{"compound": "In5Ga3TeSe7", "space_group": "Pm", "system": "neutral Se-on-Ga antisite (site 3 of 3), 32-atom cell", "method": "r²SCAN+D3(BJ)", "total spin moment per cell [μ_B]": 1, "highest spin moment of any atom [μ_B]": 0.424}
{"compound": "Sn3Pb", "space_group": "I-42d, #122", "method": "MS2", "V/N [Å^3/atom]": 27.8}
{"compound": "HgGa4Sb4Te", "space_group": "R3m, #160", "system": "As-on-Sb substitution (site 3 of 4), 1 of 16 replaced", "method": "optPBE-vdW", "remark": "doubtful: it includes the strain energy of another functional's geometry", "energy of substitution [eV]": -0.15}
{"compound": "Zr2NbRh", "space_group": "P4/mmm, #123", "system": "Pd-on-Rh substitution, 1 of 8 replaced", "method": "r²SCAN", "DOS near EF (about ±0.4 eV) [states/eV per atom]": 0.933}
{"compound": "Sb2CrS6", "space_group": "C2/m, #12", "system": "isolated sheet, 1L", "method": "rVV10", "energy of cleavage [J/m²]": 0.37}
{"compound": "CaMnCl4", "space_group": "P2/m, #10", "system": "isolated sheet, 2L", "method": "HSE", "electron affinity χ [eV]": 2.90}
{"compound": "Ba2ZnAsSb", "space_group": "P21/m", "system": "(100) surface, 14.9 Å film", "method": "HSE", "computed band-gap energy [eV]": 0.99}
{"compound": "Zn3SSeTe(1 0 0) surface", "space_group": "Imm2, #44", "system": "6.0-Å-thick slab", "method": "r²SCAN+D3(BJ)", "surface energy per unit area [J/m²]": 0.55}
{"compound": "Ti8In(1 0 0) surface", "space_group": "I4/mmm, #139", "system": "4.4-Å-thick slab", "method": "HSE", "electron work function [eV]": 3.36}
{"compound": "TiMo2GaC2", "space_group": "P63/mmc, #194", "system": "neutral antisite Ga on the C sublattice, 48 atoms per supercell, pure elements as reference", "method": "PET-MAD-S 1.6 (machine-learned potential)", "defect formation enthalpy ΔHf [eV]": 4.11}
{"compound": "Au3Ge2(1 0 0) surface", "space_group": "P-1, #2", "system": "4.9-Å-thick slab", "method": "GGA-PBEsol", "surface energy per unit area [J/m²]": 0.67}
{"compound": "BaO3", "space_group": "Aea2", "system": "(010) surface, 10.7 Å film", "method": "r²SCAN+D3(BJ)", "IP [eV]": 4.71}
{"compound": "BaMg2PtSi", "space_group": "I4mm", "method": "r²SCAN+SOC", "DOS near EF (about ±0.4 eV) [states/eV per atom]": 0.391}
{"compound": "MgGa2", "system": "film with its surfaces parallel to the (0001) planes, thickness ~10 Å, In replacing the outermost Ga atoms", "method": "TASK", "remark": "doubtful", "electron work function [eV]": 4.10}
{"compound": "TaMo5(11-20) surface", "space_group": "P-3m1, #164", "system": "4.5-Å-thick slab", "method": "HSE", "computed band-gap energy [eV]": 0.00}
{"compound": "NiBiO4(1 1 0) surface", "space_group": "I41md, #109", "system": "9.5-Å-thick slab", "method": "GGA-PBEsol", "computed band-gap energy [eV]": 0.00}